Computed values

Cl_{O} in FrSbO3 [R-3] (1 in 18) was studied in PBEsol, where its computed widest gap near the Fermi level equals 2.241 eV and its computed gap between filled and empty levels equals 0.000 eV. Within r²SCAN, Sr_{Rb} in vacancy-ordered double perovskite PtRb2Cl6 (1 in 8) is found to have a lattice constant a of 9.877 Å, a mean distance from the doped site to its 12 nearest neighbours of 3.343 Å and a change in volume per atom of -3.242 %. The (11-20) facet of NiHfP [P63/mmc] (3.7 Å film) was studied in MS-PBEl, where its work function equals 4.00 eV. Within LDA, Tl_{Ga} (4-fold site) in SnGa3Ni4Sr2 [C222] (1 in 9) (remark: doubtful: it includes the strain energy of another functional's geometry) is found to have a substitution energy of 0.75 eV. Within r²SCAN, Al8C3N4 [R-3m] is found to have a lattice constant a of 3.213 Å and a lattice constant c of 55.36 Å. When it is measured, a = 3.211 Å. Within PBEsol+SOC, NiFe4CuO8 [C2/m] (remark: doubtful: the moment doesn't fit the electron count, so bands are partly filled on this k-mesh) is found to have a largest spin moment on one atom of 3.546 μB and a largest orbital moment on one atom, in size of 0.141 μB. The (110) facet of In8CuAgNi2 [P422] (4.6 Å film) was studied in r²SCAN, where its work function equals 4.25 eV. La_{Y} in In6YCa [P4/mmm] (1 in 4) was studied in r²SCAN+SOC (remark: doubtful: it includes the strain energy of another functional's geometry), where its substitution energy equals -0.16 eV. InSnAu4Sb2Bi4 [Pm] was studied in HSE06, where its formation energy equals -0.01 eV/atom. Within MS1, the (100) facet of IrNb8 [I4/mmm] (19.4 Å film) is found to have a density of states within about 0.2 eV of the Fermi level of 0.919 states/eV per atom. Au_{Ag} in AgSrSi [I-4m2] (1 in 10) was studied in HSE06, where its density of states within about 0.4 eV of the Fermi level equals 0.458 states/eV per atom. Mn_{Si} in chalcopyrite ZnSiP2 (1 in 10) was studied in r²SCAN, where its lattice constant a equals 5.352 Å, its lattice constant c equals 10.60 Å, its mean distance from the doped site to its 4 nearest neighbours equals 2.308 Å and its change in volume per atom equals 0.346 %. Ti5Al [Cmmm] was studied in PET-OMat-S (machine-learned potential), where its volume equals 17.0 Å³/atom. A neutral Te vacancy (next to 2 Cd and 2 Hg) in MgCd2HgTe4 [Amm2] (32-atom cell) was studied in r²SCAN, where its mean outward shift of the defect site's first shell of neighbours equals -0.228 Å and its largest shift of a host atom equals 2.229 Å. Al5NiCo2Ir2 [P2/m] was studied in BEEF-vdW (remark: doubtful: it includes the strain energy of another functional's geometry), where its formation energy equals -0.74 eV/atom. Within BEEF-vdW, Al4AgCo2Ir [R-3m] is found to have a density of states within about 0.2 eV of the Fermi level of 0.639 states/eV per atom.